First-principles data

Ga3SSe2 (Cm), freestanding sheet, 1-layer
functional: DFT (LDA)
remark: doubtful
ionization potential: 6.12 eV

Al2InSb3 (P3m1)
functional: SCAN
computed smallest direct gap: 0.623 eV

Al3Cu2 (P-3m1), zinc replacing aluminum (ZnAl) (11-fold site), biaxial ε_∥ = +1.6% on (0001), doping level 1/27
functional: DFT (r2SCAN)
density of states within about 0.4 eV of the Fermi level: 0.248 states/eV per atom

baddeleyite-type NNbO (P2_1/c), (001) face, t_film = 7.6 Å
functional: DFT (LDA)
remark: doubtful: it includes the strain energy of another functional's geometry
surface energy: 1.90 J/m2